With PBEsol, we obtain for the (110) surface of Sc4Ru3Si in P4/mmm (4.6 Å film) a γ_surf of 1.9 J/m^2.
With TM, we obtain for Sn substituting for Au in Au in Im-3m (1 in 54) (remark: doubtful: it includes the strain energy of another functional's geometry) a substitutional energy of -0.3 eV.